Computed values

Within PET-OMAD-S+D3(BJ) (machine-learned potential), monoclinic Rb₃NbSe₃Te (Cm) (Cm configuration, 53% heteroatomic pairs) is found to have an energy relative to the R3m ordering of -0.048 meV/atom.
monoclinic TiPtS₃Se (Pm) was studied in r2SCAN+rVV10, where its crystal density equals 5.796 g cm⁻³, its mean nearest-neighbor separation equals 2.378 Å, its lattice constant a equals 5.831 Å, its cell length b equals 3.510 Å, its unit cell dimension c equals 5.859 Å and its conventional unit cell angle β equals 92.45 degrees.